Calculations on V2ZnC [R3m] with r2SCAN yield a states at the Fermi level of 0.43 per eV per atom.
With r2SCAN, we obtain for SrIr3Sn2 [P6/mmm] a states at the Fermi level of 0.40 per eV per atom.
With r2SCAN, we obtain for Zr2AuIn [Pmmm] a states at the Fermi level of 0.53 per eV per atom.
Calculations on Ir<sub>3</sub>PdGa<sub>4</sub> [P4/mmm] with r2SCAN yield a states at the Fermi level of 0.39 per eV per atom.
With r2SCAN, we obtain for HfTcRhSn [F-43m] a states at the Fermi level of 0.036 per eV per atom.
With r2SCAN, we obtain for ErAuSn [P63mc] a states at the Fermi level of 0.11 per eV per atom.
With r2SCAN+rVV10, we obtain for CaLa5Se6 [C2/m] a states at the Fermi level of 0.49 per eV per atom.
Calculations on Mn2ZnN [Cmcm] with r2SCAN yield a states at the Fermi level of 0.22 per eV per atom.
Calculations on KNpS3 [Pm-3m] with r2SCAN+rVV10 yield a states at the Fermi level of 0.42 per eV per atom.
With r2SCAN, we obtain for FeRh<sub>4</sub>Al<sub>5</sub> [P4/mmm] a states at the Fermi level of 0.23 per eV per atom.
With r2SCAN, we obtain for Co<sub>4</sub>NiPt [Pmmm] a states at the Fermi level of 0.94 per eV per atom.
Calculations on BaAgGe2 [Cmcm] with r2SCAN yield a states at the Fermi level of 0.37 per eV per atom.